Calculated properties

| compound | space group | system | theory | remark | result | lab value |
|---|---|---|---|---|---|---|
| Ca2PbO4 | I4/mmm | - | DFT (PBEsol) | - | lowest Γ-point phonon frequency excluding acoustic modes (imaginary reported as negative) -142.2 cm⁻¹; average electronic part of the relative permittivity 4.606; mean long-wavelength refractive index 2.146 | - |
| FeNi2 | #62 | - | MACE-MPA-0 (machine-learned potential) | without LO-TO splitting | highest phonon wavenumber at q = 0 (without LO–TO splitting) 258 cm⁻¹ | - |
| InNi3Pd3Sn | #6 | +1% equibiaxial strain in (010) | DFT (PBEsol) | - | V/N 14.3 Å³/atom | - |
| F6NiPb | #148 | - | optB88-vdW | - | highest spin moment of any atom 1.626 Bohr magnetons | - |
| BaCaCu8P4 | C2/m | +0.75% biaxial strain in the (100) plane | DFT (PBEsol) | - | calculated bandgap 0.00 eV | - |
| B2Fe3Pu | #191 | - | MACE-MPA-0 (machine-learned potential) | - | C44 134.2 GPa; isotropic Poisson ratio (VRH) 0.301; longitudinal acoustic velocity (polycrystalline average) 5.839 km s⁻¹; transverse sound velocity vt of the polycrystalline aggregate 3.113 km s⁻¹; Debye temperature from elastic constants 464.5 K | - |
| BiISr2 | #74 | - | DFT (PBEsol) | - | transverse sound velocity vt of the polycrystalline aggregate 1.662 km s⁻¹; Debye temperature from elastic constants 162.5 K | - |
| MgTlAlTe4 | I-4 | - | hybrid DFT (HSE06) | - | electron effective mass m* 0.35 m_e | - |
| HfN | #189 | +3% equibiaxial strain in (0001) | SevenNet-l3i5 (machine-learned potential) | - | strain energy per atom 33.41 meV per atom; ⟨σ∥⟩ (tension positive) 13.20 GPa | - |
| Au8TaZr | #83 | - | hybrid DFT (HSE06) | - | average DOS within approximately ±0.2 eV of the Fermi level 0.437 states/eV per atom | - |
| GeP3Zr2 | #115 | - | PET-MAD-S 1.6 (machine-learned potential) | - | E_form -1.00 eV atom⁻¹ | - |
| ZnTe | P42/mnm | - | SCAN0 | - | calculated bandgap 3.23 eV | ZnTe (cubic, F-43m): band gap 2.26 eV (300 K) |